Formula & Symmetry & Case & Functional & Remark & Result \\
\hline
titanium disilicide (TiSi$_2$) & Cmcm, no. 63 & phosphorus trapped by the silicon vacancy, lowest-energy Si site, P coordinated by 2 Si and 6 Ti, vacancy formation energy included, P referenced to P2 gas and Si to the pure element & RPBE on rescaled r2SCAN geometries & not checked against measurements & energy of solution ΔE$_{sol}$ (ZPE not included) -0.66 eV; dissolution energy with r2SCAN zero-point correction -0.62 eV \\
vitreous TiSi$_2$O$_6$ & - & one triplet O2 molecule, min.-energy site, 1 cell, d(center–nearest atom) = 3.2 Å in pristine glass, min. contact d(O···Ti) = 2.95 Å & rev-vdW-DF2 on r2SCAN+rVV10 geometries & not checked against measurements; a learned potential made the glass; bonds of the glass change; the search can miss sites where the gas takes an electron or reacts & dissolution energy (referenced to the free gas, negative if favorable) -0.31 eV \\
RuTi & Pm$\bar{3}$m, no. 221 & Y substitutional on Ru (Y$_{Ru}$) & optB86b-vdW on r2SCAN geometries & not checked against measurements; may not be converged with the cell's size & solution energy of Y relative to bulk Y and bulk Ru 4.13 eV \\
Ti2AlC & P63/mmc & interstitial Ge & r2SCAN & not checked against measurements & solution energy of Ge relative to bulk Ge 0.28 eV \\
pentatitanium trisilicide (Ti$_5$Si$_3$) & P6$_3$/mcm, no. 193 & sulfur trapped by the silicon vacancy, S coordinated by 9 Ti and 2 Si, vacancy formation energy included, S from H$_2$S releasing H$_2$, removed Si referenced to elemental Si & RPBE on rescaled r2SCAN geometries & not checked against measurements & energy of solution ΔE$_{sol}$ (ZPE not included) -0.15 eV; dissolution energy with r2SCAN zero-point correction -0.23 eV \\
molybdenum mononitride (MoN) & Pnma, no. 62 & Os substitutional on N (Os$_{N}$), chemical-potential range limited by precipitation of the pure elements or by vacancies forming spontaneously, without other compounds as competing phases & RPBE on r2SCAN geometries & not checked against measurements; the perfect host can distort, which makes this less sure & Os impurity formation energy in the Mo-rich limit, referenced to bulk Os 6.61 eV; Os impurity formation energy in the N-rich limit, referenced to bulk Os 7.05 eV \\
gold dialuminide (AuAl$_2$) & Fm$\bar{3}$m, no. 225 & Cd substitutional on Au (Cd$_{Au}$) & RPBE on r2SCAN geometries & not checked against measurements & solution energy of Cd relative to bulk Cd and bulk Au 2.22 eV \\
rhodium monosilicide (RhSi) & Pnma, no. 62 & Cu at an interstitial site (Cu$_{i}$) & r2SCAN & not checked against measurements & solution energy of Cu relative to bulk Cu 1.94 eV \\
tungsten monocarbide (WC) & P$\bar{6}$m2, no. 187 & Au at an interstitial site (Au$_{i}$) & optB86b-vdW on r2SCAN geometries & not checked against measurements; it pushes an atom of C off its site & solution energy of Au relative to bulk Au 13.25 eV \\
iridium monosilicide (IrSi) & Pnma, no. 62 & Ca substitutional on Ir (Ca$_{Ir}$), chemical-potential range limited by precipitation of the pure elements or by vacancies forming spontaneously, without other compounds as competing phases & r2SCAN & not checked against measurements & Ca impurity formation energy in the Ir-rich limit, referenced to bulk Ca 1.93 eV; Ca impurity formation energy in the Si-rich limit, referenced to bulk Ca 0.46 eV \\
titanium diboride (TiB$_2$) & P6/mmm, no. 191 & Bi substitutional on B (Bi$_{B}$), chemical-potential range limited by precipitation of the pure elements or by vacancies forming spontaneously, without other compounds as competing phases & PBEsol on r2SCAN geometries & not checked against measurements; may not be converged with the cell's size & Bi impurity formation energy in the Ti-rich limit, referenced to bulk Bi 10.27 eV; Bi impurity formation energy in the B-rich limit, referenced to bulk Bi 11.97 eV \\
Ag_i in amorphous HfO$_2$ & - & charge state 0, averaged over the lowest-energy site in each cell & r2SCAN & not checked against measurements; a learned potential made the glass; an electronic state is unsure; the glass settled further in some cells & solution energy relative to bulk Ag 2.44 eV; solution energy relative to an isolated Ag atom -0.43 eV \\